Q: What does r2SCAN give for RuZnTeO₆ (P4₂nm, no. 102)?
A: The Néel transition temperature is 18 K, the molecular-field ordering temperature is 33 K, the Curie–Weiss temperature is -74 K, the magnon band width is 12 meV, the maximum magnon velocity is 5.1 km/s and the lowest spin-wave speed c_min is 3.2 km/s.

Task: estimate the r²SCAN+rVV10 result for RbOsBr6 (R-3m).
Answer: Néel transition temperature 113 K, molecular-field ordering temperature 156 K, Curie–Weiss temperature -156 K, magnon band width 27 meV, maximum magnon velocity 17 km/s and lowest spin-wave speed c_min 12 km/s